At the LDA level, WTiO5 (No. 107) shows an average volume per atom of 17.0 Å³ per atom.
According to LDA, TiPbO2Se (No. 123) has an average volume per atom of 15.7 Å³ per atom.
At the AM05 level, α-Zr (remark: doubtful) shows an average band velocity magnitude at EF of 2.934 10⁵ m/s.
According to BLYP, orthorhombic tridymite (SiO2) (C2221) has a theoretical energy gap of 5.43 eV. In the lab, SiO2 (amorphous, fused silica) shows a band gap of 8.9 eV.
At the MACE-MPA-0 (machine-learned potential) level, NiCo2Si6 (No. 139) (-1% axial strain in the [100] direction) shows a frequency of the lowest Γ-point optical mode (negative values denote imaginary frequencies) of 138.0 cm⁻¹.
At the PBEsol level, VZrSe4 (No. 7) ((001) plane strained biaxially by -2.4%) shows an average volume per atom of 20.6 Å³ per atom.
According to PBE+D3(BJ), a sheet of GaS has a formation energy from the elements of -0.71 eV per atom.
According to SevenNet-0+D3(BJ) (machine-learned potential), Sc2GaAlO6 (Cm) (remark: without LO-TO splitting) has an ω_max(Γ) of 746 cm⁻¹.